Calculated properties

RuCo<sub>2</sub>Ni<sub>2</sub>Al<sub>5</sub> (Cm) was studied in PBEsol+DMFT, where its largest long-lived d-shell local moment in the paramagnetic state equals 0.474 μB, its largest instantaneous d-shell moment m<sub>inst</sub> equals 1.368 μB and its quasiparticle mass enhancement 1/Z equals 1.533.

HfSSe (P2<sub>1</sub>/m) was studied in r2SCAN+D3(BJ), where its average interlayer distance d equals 6.075 Å.

Mo substituting for Ta (site 2 of 2) in TaIr (Pmma) (1 in 12) was studied in GGA-PBEsol, where its ΔE<sub>sub</sub> equals 0.4 eV.

Within GGA-PBEsol, an In<sub>Sr</sub> center in SrCuO<sub>2</sub> (Cmcm) (1 in 8) is found to have a ΔE<sub>sub</sub> of 4.0 eV.

Hf4S4SeTe3 (P1) was studied in rev-vdW-DF2 (remark: doubtful: it relaxed to a cell whose proportions differ from the given one's by over 8%), where its DOS near E<sub>F</sub> (about ±0.4 eV) equals 0.207 states/eV per atom.

BaPdInSn<sub>2</sub> (I4mm) was studied in MACE-MPA-0 (machine-learned potential), where its cell volume per atom equals 28 Å3/atom.

La<sub>3</sub>Al<sub>3</sub>Ga<sub>2</sub>SnO<sub>14</sub> (P321) was studied in GGA-PBEsol, where its cell volume per atom equals 13 Å3/atom.

A Cl<sub>O</sub> center in spinel Ni<sub>2</sub>GeO<sub>4</sub> (1 in 32) was studied in LDA (remark: doubtful: it includes the strain energy of another functional's geometry), where its ΔE<sub>sub</sub> equals 3.4 eV.